## tetragonal SrMnRhGe2 (strontium manganese rhodium germanide) in I-4m2, (101) surface plane, Sr-terminated, with Rh and Ge beneath
r2SCAN results
E_vac − EF: 2.14 eV

## tetragonal Sr3Cd8Ge4 (strontium cadmium germanide) in I4/mmm, (001) surface plane, terminated by a half-occupied layer of Cd, with Sr beneath
r2SCAN results
E_vac − EF: 3.55 eV

## orthorhombic WMoNiB2 (tungsten molybdenum nickel boride) in Imm2, (001) surface plane, Mo-terminated, with W beneath
r2SCAN results
E_vac − EF: 4.64 eV

## tetragonal TbNi2B2C in I4/mmm, (101) surface plane, Tb-terminated, with Ni beneath
r2SCAN results
E_vac − EF: 2.47 eV

## rhombohedral Ca-Pt-Al compound Ca3Pt7Al2 in R-3m, (0001) surface plane, Pt-terminated, with Ca beneath
r2SCAN results
E_vac − EF: 3.89 eV

## cubic Y-V-Al compound YV2Al20 in Fd-3m, (111) surface plane, Y-terminated, with 3 Al beneath
r2SCAN results
E_vac − EF: 3.64 eV

## monoclinic Ba-Pd-Sn-Bi compound BaPd2SnBi in P2_1/m, (001) surface plane, terminated by a half-occupied layer of Ba, with Sn beneath
r²SCAN+rVV10 results
E_vac − EF: 2.07 eV

## orthorhombic V4C3 (vanadium carbide) in Cmmm, (110) surface plane, terminated by a half-occupied layer of C, with 2 V beneath
r2SCAN results
E_vac − EF: 5.11 eV

## tetragonal Zr2FeNiIr2Al2 in P-4m2, (001) surface plane, ZrAl-terminated, with FeIr beneath
r2SCAN results
E_vac − EF: 3.53 eV

## Sr2CoZnN in P4/mmm, (100) surface, ending in SrZn over SrCoN
r2SCAN results
E_vac − EF: 3.22 eV

## cubic Zr3TiO (zirconium titanium oxide) in Pm-3m, (111) surface plane, Zr3Ti-terminated, with O beneath
r2SCAN results
E_vac − EF: 4.42 eV

## tetragonal V-Ga compound VGa in P4/mmm, (001) surface plane, V-terminated, with Ga beneath
r2SCAN results
E_vac − EF: 4.80 eV